Simulation summary

formula  symmetry  case  functional  result
Rb6BaBi4Hf4O18  P2/m  -  DFT (r2SCAN)  magnetization M 0.00 Bohr magnetons per atom
Hf3Te2  P4/mnc  -  optB86b-vdW  magnetization M 0.00 Bohr magnetons per atom
Ta3O6N  Pa-3  -  hybrid DFT (HSE06)  calculated energy band gap 4.11 eV
(001)-oriented NbReO6 surface  P21  -  r2SCAN+rVV10  IE (semilocal DFT) 9.00 eV; electron affinity (semilocal DFT) 7.20 eV
t-BaSnF4  -  -  DFT (r2SCAN)  bulk modulus K 26 GPa
Cd2BeO3  Cmc21  -  DFT (r2SCAN)  magnetization M 0.00 Bohr magnetons per atom
CaB2O4(I)  -  -  hybrid DFT (HSE06)  calculated energy band gap 7.13 eV
GaAl3Te5  R32  -  the study of doping limits (r2SCAN+rVV10, against HSE06's band edges)  Fermi-level limit for hole doping, measured upward from the top of the valence band 0.34 eV; E_CBM − E_pin for n-type doping 1.26 eV; minimum of the electron and hole doping limits 0.34 eV
SrYPd2  Pmmn  -  DFT (r2SCAN)  magnetization M 0.00 Bohr magnetons per atom
Ti5Ge4  Pnma  (101) surface  DFT (r2SCAN)  electron work function 4.20 eV
(101)-oriented Zr2Co5AlB2 surface  P4/mbm  -  DFT (r2SCAN)  surface energy per unit area 2.71 J/m2
MgCoS2  I-42d  -  DFT (r2SCAN)  volume 20.4 Å3/atom
Ag7CrO12  F-43m  (100) surface, no spin  DFT (r2SCAN)  surface energy per unit area 0.74 J/m2
Na3Ga3Te2O12  Ia-3d  element: Na  DFT (r2SCAN)  binding energy E_b of the least strongly bound sodium atom 5.82 eV; deinsertion voltage for the most easily removed sodium atom 5.82 V; V(pristine) − V(with one vacancy) for the most weakly bound Na atom 0.4 Å^3; M_tot(cell with one Na atom removed) − M_tot(pristine cell) 0.96 μB; voltage for removal of the first Na atom 5.82 V
Ag15Hg(AsO4)(SO4)3Te4  R3  -  DD-r2SCANH with spin-orbit coupling  DD-r²SCANH E_g(min. direct) − E_g(fundamental) 0.09 eV
CuZnAl  F-43m  -  DFT (r2SCAN)  volume 15.5 Å3/atom
YbGaAlSe2S2  P4  -  DFT (r2SCAN)  bulk modulus K 42 GPa
Li2AgGaSiS5  P21  P at the S position  the study of a defect (r2SCAN, against HSE06's band edges, with one trapped carrier's self-interaction removed)  E_f(defect) at E_F = (E_V + E_C)/2 for the most favorable chemical potentials 1.17 eV
Sc3CO2  C2/m  -  DFT (r2SCAN)  calculated density 4.27 g/cc; energy relative to the most stable decomposition products 15 meV per atom; crystal binding energy relative to isolated atoms 6.77 eV atom⁻¹; DOS(E_F) 0.23 per eV per atom
DyICl2  C2/m  -  the free ion's multiplets  free-ion μ_eff of the f ion at 300 K 10.6 μB
Nb3Au2TlC2  P3m1  -  r2SCAN+rVV10  calculated density 12.15 g/cc; energy relative to the most stable decomposition products 81 meV per atom; crystal binding energy relative to isolated atoms 6.05 eV atom⁻¹; DOS(E_F) 0.37 per eV per atom
In4Se5S  I-4m2  -  DFT (r2SCAN)  E_f -0.69 eV atom⁻¹
(10-1)-oriented Zn8Sc3Ti10Ta3O40 surface  Pm  -  DFT (r2SCAN)  surface energy per unit area 0.97 J/m2
Ge2Si  I4/mmm  -  DFT (r2SCAN)  modulus of rigidity 45 GPa; modulus of elasticity 113 GPa